{"formula": "Lu12Zr11PO41N", "sg": "Cm", "case": "(0 1 1) surface", "xc": "r²SCAN", "surface energy γ [J/m2]": 1.2}
{"formula": "BiNb2S4", "sg": "R-3m", "xc": "r2SCAN+rVV10", "bulk modulus B0 [GPa]": 66}
{"formula": "CaIn2P2", "sg": "R-3m", "xc": "HSE06+D3", "formation energy per atom [eV/atom]": -0.7}
{"formula": "K2Li4SrGe24P24", "sg": "P4/m", "xc": "r2SCAN+rVV10", "shear modulus G [GPa]": 22, "tensile modulus [GPa]": 53}